When C5 Si4 Ti1 (No. 44) is calculated with GFN1-xTB (tight binding) (remark: doubtful), the CBM effective mass is 4.92 mₑ.
When Ge1 Na2 Pb1 Se4 (No. 8) is calculated with BLYP, the CBM effective mass is 0.38 mₑ.
When ordered MgSe0.75Te0.25 (No. 160) is calculated with BEEF-vdW, the CBM effective mass is 0.20 mₑ.
We ran r²SCAN on Al1 B1 Ga1 N3 (No. 44) and found that its CBM effective mass is 0.42 mₑ.
When Cs1 F6 Fe1 (No. 166) is calculated with PBEsol (remark: doubtful), the CBM effective mass is 5.57 mₑ.
When S2 Se3 Sn3 Te1 (No. 1) is calculated with r2SCAN+rVV10 (remark: doubtful), the CBM effective mass is 0.33 mₑ.
When Mg1 S2 Te2 Zn3 (No. 38) is calculated with SCAN+rVV10, the CBM effective mass is 0.17 mₑ.
We ran HSE06 on As1 In1 O3 (No. 160) and found that its CBM effective mass is 0.45 mₑ.
When As1 Bi1 Ca2 Cs2 (No. 99) is calculated with PBEsol, the CBM effective mass is 0.18 mₑ.
We ran vdW-DF-cx on Cd6 Hg1 Te7 (No. 160) and found that its CBM effective mass is 0.04 mₑ.
We ran HSE06 on Cu2 Ga1 Se4 Y1 (No. 121) (remark: doubtful) and found that its CBM effective mass is 0.39 mₑ.
When Sr3CaSe8 (P2) is calculated with r²SCAN (remark: doubtful), the CBM effective mass is 0.19 mₑ.
When Pb3 Se3 Te1 Zn1 (No. 160) is calculated with HSEsol, the CBM effective mass is 0.20 mₑ.
We ran r2SCAN+D3(BJ) on Rb2K2Sr3CaAs4 (Fmm2) and found that its CBM effective mass is 0.26 mₑ.
We ran PBEsol on Se1 Sr6 Te5 (No. 12) (remark: doubtful) and found that its CBM effective mass is 0.34 mₑ.
We ran LDA+U on K2TiTeO6 (Fm-3m) and found that its CBM effective mass is 0.45 mₑ.
We ran BLYP on Hf1 O3 Sn1 (No. 160) and found that its CBM effective mass is 0.41 mₑ.
We ran PBEsol on ordered Cd0.875Hg0.125Te (No. 156) and found that its CBM effective mass is 0.04 mₑ.
When Al1 Ga3 P2 Sb2 (No. 35) is calculated with r²SCAN (remark: doubtful), the CBM effective mass is 0.17 mₑ.
We ran r2SCAN+rVV10 on Cu2CdSiTe3Se (Cm) (remark: doubtful) and found that its CBM effective mass is 0.10 mₑ.
We ran HISS on Be1 Hg2 Mg1 S4 (No. 121) and found that its CBM effective mass is 0.21 mₑ.
When Al1 Ga1 Ge1 O4 (No. 9) is calculated with PBEsol (remark: doubtful), the CBM effective mass is 1.29 mₑ.
When Au1 La1 O1 Se1 (No. 129) is calculated with HSE06, the CBM effective mass is 0.25 mₑ.
We ran PBEsol on SrZnOS (strontium zinc oxysulfide) (No. 186) and found that its CBM effective mass is 0.24 mₑ.
We ran r²SCAN on Ag2 I6 K1 La1 (No. 146) and found that its CBM effective mass is 0.62 mₑ.
When Li3PO4 (lithium phosphate) (No. 164) is calculated with r2SCAN+D3(BJ), the CBM effective mass is 0.66 mₑ.
We ran LDA on Ca1 Na1 P1 (No. 216) and found that its CBM effective mass is 0.68 mₑ.
When La2 O5 Te2 Zr2 (No. 139) is calculated with MS0, the CBM effective mass is 0.80 mₑ.
When RaPbSO6 (P312) is calculated with LDA, the CBM effective mass is 0.39 mₑ.
We ran PBEsol on In2 Mg1 S2 Se2 (No. 1) and found that its CBM effective mass is 0.18 mₑ.
We ran r²SCAN on Ga4BP5 (R3m) and found that its CBM effective mass is 0.23 mₑ.
We ran r²SCAN on Ir1 K1 O6 Rb2 (No. 225) and found that its CBM effective mass is 1.22 mₑ.